Simulation summary

gas-phase reaction TePhCl → TeCl + Ph
functional: a collision-limit estimate on r²SCAN-D4//PBE0-D3(BJ)
remark: not checked against measurements; spin-orbit coupling is treated only roughly
upper-bound log10 k(p→∞) at 200 °C, with k in s⁻¹: -8.5
upper-bound log10 k(p→∞) at 300 °C, with k in s⁻¹: -3.9
upper-bound log10 k(p→∞) at 400 °C, with k in s⁻¹: -0.6

the gas-phase reaction Ga(OAc) → Ga + OAc
functional: a collision-limit estimate on PBE0-D3(BJ)
remark: not checked against measurements
upper-bound log10 k(p→∞) at 200 °C, with k in s⁻¹: -31.9
upper-bound log10 k(p→∞) at 300 °C, with k in s⁻¹: -23.4
upper-bound log10 k(p→∞) at 400 °C, with k in s⁻¹: -17.5